{"formula": "Y2AgSb4", "sg": "P-4m2", "xc": "r²SCAN+rVV10", "ΔH_f [eV/atom]": -0.73}
{"formula": "KPbB5O9", "sg": "P2_1/c", "xc": "DFT (r2SCAN)", "ΔH_f [eV/atom]": -2.45}
{"formula": "CaRh3", "sg": "C2/m", "xc": "DFT (r2SCAN)", "ΔH_f [eV/atom]": -0.28}
{"formula": "TiRhCuZn", "sg": "F-43m", "xc": "DFT (r2SCAN)", "ΔH_f [eV/atom]": -0.43}
{"formula": "MgCdIn4Se8", "sg": "R3m", "xc": "r²SCAN+rVV10", "ΔH_f [eV/atom]": -0.80}
{"formula": "SrLa2Mg", "sg": "P4mm", "xc": "DFT (r2SCAN)", "ΔH_f [eV/atom]": 0.00}
{"formula": "RhPt2Zn", "sg": "Cmmm", "xc": "DFT (r2SCAN)", "ΔH_f [eV/atom]": -0.34}
{"formula": "C18H10Br2N2O4", "sg": "P21/c", "xc": "r²SCAN+rVV10", "ΔH_f [eV/atom]": -0.14}
{"formula": "Cs2NaNdBr6", "sg": "Fm-3m", "xc": "r²SCAN+rVV10", "ΔH_f [eV/atom]": -2.08}
{"formula": "Ca4VF10", "sg": "C2/m", "xc": "r²SCAN+U", "ΔH_f [eV/atom]": -3.96}
{"formula": "Nb5NiRu6", "sg": "Immm", "xc": "DFT (r2SCAN)", "ΔH_f [eV/atom]": -0.24}
{"formula": "Cs2NpSnTe4", "sg": "P2/m", "xc": "r²SCAN+rVV10", "ΔH_f [eV/atom]": -1.04}
{"formula": "Ce2OSBr2", "sg": "Pmc21", "xc": "r²SCAN+rVV10", "ΔH_f [eV/atom]": -2.69}
{"formula": "C14 NbCo2", "sg": "P63/mmc", "xc": "DFT (r2SCAN)", "ΔH_f [eV/atom]": -0.07, "experiment": "NbCo2 (Fd-3m): formation enthalpy = -13.7 kcal/mol (298 K)"}
{"formula": "Y2TiGaN", "sg": "P4/mmm", "xc": "DFT (r2SCAN)", "ΔH_f [eV/atom]": -1.08}
{"formula": "ordered BaIn0.75Al0.25", "sg": "Pmm2", "xc": "DFT (r2SCAN)", "ΔH_f [eV/atom]": -0.46}
{"formula": "Y4PtIn3", "sg": "P4/mmm", "xc": "DFT (r2SCAN)", "ΔH_f [eV/atom]": -0.78}
{"formula": "Ni7Si3", "sg": "C2/m", "xc": "DFT (r2SCAN)", "ΔH_f [eV/atom]": -0.46}
{"formula": "SrMgZn3", "sg": "P4_2/mmc", "xc": "DFT (r2SCAN)", "ΔH_f [eV/atom]": -0.18}
{"formula": "CaCuGe2", "sg": "Cmcm", "xc": "DFT (r2SCAN)", "ΔH_f [eV/atom]": -0.45}
{"formula": "C10H11NO3S", "sg": "P-1", "xc": "r²SCAN+rVV10", "ΔH_f [eV/atom]": -0.24}
{"formula": "CaNiRh2B", "sg": "P4/mmm", "xc": "DFT (r2SCAN)", "ΔH_f [eV/atom]": -0.43}
{"formula": "Sc2Pt2Sn", "sg": "C2/c", "xc": "DFT (r2SCAN)", "ΔH_f [eV/atom]": -1.08}
{"formula": "Y2HfRh5B2", "sg": "P4/mbm", "xc": "DFT (r2SCAN)", "ΔH_f [eV/atom]": -0.89}
{"formula": "ScGeTe3", "sg": "P2_1/m", "xc": "r²SCAN+rVV10", "ΔH_f [eV/atom]": -0.65}
{"formula": "Na2ThPuF8", "sg": "I-4m2", "xc": "DFT (r2SCAN)", "ΔH_f [eV/atom]": -3.77}
{"formula": "CsCeThTe6", "sg": "Amm2", "xc": "r²SCAN+rVV10", "ΔH_f [eV/atom]": -1.28}
{"formula": "C38H16Cl8O4S4", "sg": "P-1", "xc": "r²SCAN+rVV10", "ΔH_f [eV/atom]": -0.05}
{"formula": "TiTaZn4", "sg": "F-43m", "xc": "DFT (r2SCAN)", "ΔH_f [eV/atom]": -0.17}
{"formula": "anti-Ruddlesden-Popper Sr4P2O", "xc": "r²SCAN+rVV10", "ΔH_f [eV/atom]": -1.81}
{"formula": "LaRhPdAl2", "sg": "P4/nmm", "xc": "DFT (r2SCAN)", "ΔH_f [eV/atom]": -0.93}
{"formula": "La2RhPt9", "sg": "Cmmm", "xc": "DFT (r2SCAN)", "ΔH_f [eV/atom]": -0.80}